First-principles data

| compound | space group | case | functional | remark | result | observed |
|---|---|---|---|---|---|---|
| Fe₃GaAl₂ | P4/mmm | Co(Fe) (14-fold site), 1 in every 12 substituted | r2SCAN meta-GGA | doubtful | density of states within about 0.4 eV of the Fermi energy 0.779 states/eV per atom; total spin magnetic moment of the cell 10.28 μ_B; largest single-site spin moment (m_max) 2.131 μ_B | - |
| CaB2NbO6 | R-3 | neutral Li interstitial, 40-atom cell | r2SCAN+rVV10 | - | density of states within about 0.4 eV of the Fermi energy 0.640 states/eV per atom | - |
| ScIn | P4/mmm | Zr(Sc), 1 in every 16 substituted | r2SCAN+rVV10 | - | density of states within about 0.4 eV of the Fermi energy 0.791 states/eV per atom | - |
| HfAuAl | P31m | Heᵢ⁰, supercell of 27 atoms | vdW-DF-cx | - | density of states within about 0.4 eV of the Fermi energy 0.432 states/eV per atom | - |
| bcc iron | Im3̄m | - | WC | - | density of states within about 0.4 eV of the Fermi energy 0.944 states/eV per atom; spin polarization near the Fermi level 36.10 %; largest single-site spin moment (m_max) 2.119 μ_B | ordered moment 2.175 μB (α, for Fe, 300 K, spin moment) |
| Sr₄SbTe₃ | Pm3̄m | Sn(Sb), 1 in every 4 substituted | r2SCAN+rVV10 | - | density of states within about 0.4 eV of the Fermi energy 0.485 states/eV per atom | - |
| PdBiSe | P213 | Sn substituting for Pd, 1 in 8 | r2SCAN meta-GGA | - | density of states within about 0.4 eV of the Fermi energy 0.326 states/eV per atom | - |
| ordered SnS₀.₇₅Se₀.₂₅Te | P3m1 | V(Te)⁰ (site 1 of 4), supercell of 36 atoms | DFT-LDA | doubtful: the cells may differ in a second way, such as a distortion that only some of them made, so their differences needn't come from the stated change | density of states within about 0.4 eV of the Fermi energy 0.302 states/eV per atom | - |
| Pd₈Te₇Cl | P3̄m1 | two solute atoms far from each other | TPSS | - | density of states within about 0.4 eV of the Fermi energy 0.536 states/eV per atom | - |
| Nb₁₀Sn₇ | P3̄1m | - | HISS | - | density of states within about 0.4 eV of the Fermi energy 0.462 states/eV per atom | - |
| rutile vanadium dioxide | P4₂/mnm | La(V), 1 in every 8 substituted | r2SCAN-L | - | density of states within about 0.4 eV of the Fermi energy 0.258 states/eV per atom; spin polarization near the Fermi level 89.09 %; total spin magnetic moment of the cell 6 μ_B; largest single-site spin moment (m_max) 1.707 μ_B | - |
| Au7ZnIn2Sb2 | Fmmm | Pt substituting for Au (6-fold site), 1 in 14 | r2SCAN meta-GGA | - | density of states within about 0.4 eV of the Fermi energy 0.341 states/eV per atom | - |
| diplatinum silicide | P31m | Zn(Pt) (4-fold site), 1 in every 18 substituted | HSE06 hybrid DFT | - | density of states within about 0.4 eV of the Fermi energy 0.100 states/eV per atom | - |
| Ca4RhAu3 | R-3m | - | HSE06 hybrid DFT | - | density of states within about 0.4 eV of the Fermi energy 0.396 states/eV per atom | - |
| RhPd₃Te₆ | R3 | Cl(Te) (site 2 of 2), 1 in every 18 substituted | r2SCAN meta-GGA | - | density of states within about 0.4 eV of the Fermi energy 0.524 states/eV per atom | - |
| DyNiSb₂ | P4/nmm | Mn(Ni), 25% Mn-doped | DFT (PBEsol) | - | density of states within about 0.4 eV of the Fermi energy 1.549 states/eV per atom; spin polarization near the Fermi level -63.59 %; total spin magnetic moment of the cell 21.33 μ_B; largest single-site spin moment (m_max) 4.664 μ_B | - |
| famatinite Cu₃SbS₄ | - | Pd(Sb), 1 in every 4 substituted | SOGGA11 | - | density of states within about 0.4 eV of the Fermi energy 0.407 states/eV per atom | - |
| Y₂Ge₂Bi | P4/mbm | Sb(Bi), 1 in every 6 substituted | DFT-LDA | - | density of states within about 0.4 eV of the Fermi energy 0.583 states/eV per atom | - |
| BaCaCuO₃ | P1̄ | Pb(Ba), 1 in every 6 substituted | r2SCAN+SOC | - | density of states within about 0.4 eV of the Fermi energy 0.128 states/eV per atom | - |
| TiCoAs | Pnma | vanadium replacing titanium, 1 in every 8 substituted | r2SCAN meta-GGA | - | density of states within about 0.4 eV of the Fermi energy 0.527 states/eV per atom; spin polarization near the Fermi level 7.89 %; total spin magnetic moment of the cell 0.773 μ_B; largest single-site spin moment (m_max) 1.543 μ_B | - |
| NbW₂MoS₈ | Imm2 | Bi(W), 1 in every 4 substituted | HISS | - | density of states within about 0.4 eV of the Fermi energy 0.259 states/eV per atom | - |
| 4H(a)-tantalum diselenide | - | Cl(Se) (site 1 of 4), 1 in every 24 substituted | optB88-vdW | - | density of states within about 0.4 eV of the Fermi energy 0.651 states/eV per atom | - |
| Fe₁₁Si₅ | Pm3̄m | Co(Fe) (next to 3 Fe and 5 Si), 1 in every 22 substituted | DFT (PBEsol) | - | density of states within about 0.4 eV of the Fermi energy 0.757 states/eV per atom; spin polarization near the Fermi level 37.39 %; total spin magnetic moment of the cell 25.34 μ_B; largest single-site spin moment (m_max) 2.597 μ_B | - |
| Mg3Pd4Al2 | P-3m1 | Ni substituting for Pd (8-fold site), 1 in 16 | HSE06 hybrid DFT | - | density of states within about 0.4 eV of the Fermi energy 0.320 states/eV per atom | - |
| Fe₁₃Ge₃ | Pm3̄m | - | DFT-LDA | - | density of states within about 0.4 eV of the Fermi energy 1.022 states/eV per atom; spin polarization near the Fermi level -11.17 %; largest single-site spin moment (m_max) 2.395 μ_B | - |
| Sn2GeTe4 | P-1 | Bi substituting for Sn, 1 in 10 | DFT-LDA | - | density of states within about 0.4 eV of the Fermi energy 0.402 states/eV per atom | - |
| HfW₄O₁₂ | I4/mmm | - | HSE06 hybrid DFT | - | density of states within about 0.4 eV of the Fermi energy 0.231 states/eV per atom | - |
| Co7Al12 | P-1 | Ge substituting for Al (site 4 of 6), 1 in 24 | rev-vdW-DF2 | - | density of states within about 0.4 eV of the Fermi energy 0.550 states/eV per atom | - |
| Mg₄YCu | Cmmm | Mn(Mg) (site 6 of 6), 1 in every 32 substituted | DFT (PBEsol) | - | density of states within about 0.4 eV of the Fermi energy 0.569 states/eV per atom; spin polarization near the Fermi level -5.58 %; total spin magnetic moment of the cell 3.706 μ_B; largest single-site spin moment (m_max) 3.823 μ_B | - |
| TaZn₇ | Fm3̄m | - | r2SCAN+SOC | - | density of states within about 0.4 eV of the Fermi energy 0.292 states/eV per atom | - |
| MoBiO4 | Pnc2 | neutral Bi-on-Mo antisite, 24-atom cell | r2SCAN meta-GGA | - | density of states within about 0.4 eV of the Fermi energy 0.169 states/eV per atom; spin polarization near the Fermi level 56.08 %; total spin magnetic moment of the cell 0.956 μ_B; largest single-site spin moment (m_max) 0.224 μ_B | - |
| TiPdTe₄ | P3̄m1 | Pt(Pd), 1 in every 4 substituted | mBEEF | - | density of states within about 0.4 eV of the Fermi energy 0.557 states/eV per atom | - |